Simulation summary

We ran DFT-PBE on TaFe4Ni5Al2 (space group P4/mmm) and found that its mean atomic volume is 12 Å3/atom.
We ran PET-OMat-S+D3(BJ) (machine-learned potential) on HfSSe (space group No. 164) (at 4 gigapascals) and found that its mean atomic volume is 21 Å3/atom.
We ran DFT-PBEsol on VTaNbC3 (space group No. 156) and found that its mean atomic volume is 10 Å3/atom.
When Ti5FeSn2 (space group No. 38) (at 15 gigapascals) is calculated with MACE-MPA-0 (machine-learned potential), the mean atomic volume is 16 Å3/atom.
When BiRuO3 (space group No. 161) (+1.6% equibiaxial strain in (0001)) is calculated with MACE-MPA-0 (machine-learned potential), the mean atomic volume is 13 Å3/atom.
When VHI (space group P63/mmc) is calculated with DFT-PBE, the mean atomic volume is 24 Å3/atom.
When LiMnRhO4 (space group No. 74) (+2% axial strain in the [100] direction) is calculated with DFT-PBEsol, the mean atomic volume is 10 Å3/atom.
We ran DFT-PBE on Mg2Zn3O5 (space group R-3m) (at 6 GPa) and found that its mean atomic volume is 10 Å3/atom.
We ran PET-MAD-S 1.6 (machine-learned potential) on CsKAgTlCl6 (space group No. 129) and found that its mean atomic volume is 29 Å3/atom.
We ran PET-MAD-S 1.6+D3(BJ) (machine-learned potential) on ordered In0.5Ga0.5S0.5Se0.5 (space group No. 187) and found that its mean atomic volume is 25 Å3/atom.
When silver metagermanate (space group No. 36) is calculated with DFT-PBEsol, the mean atomic volume is 14 Å3/atom.
We ran DFT-PBE on WTeO6 (space group No. 87) and found that its mean atomic volume is 13 Å3/atom.
We ran DFT-PBEsol on LiAgF4 (space group P21/c) (at 5 GPa) and found that its mean atomic volume is 11 Å3/atom.
We ran DFT (LDA) on ordered TiSi0.5Ge0.5 (space group No. 187) (-2.4% equibiaxial strain in (0001)) and found that its mean atomic volume is 16 Å3/atom.
We ran DFT (LDA) on KGe3P3 (space group No. 26) (+1.2% equibiaxial strain in (001)) and found that its mean atomic volume is 24 Å3/atom.
When In2AlP3 (space group I-4m2) is calculated with DFT-PBEsol, the mean atomic volume is 24 Å3/atom.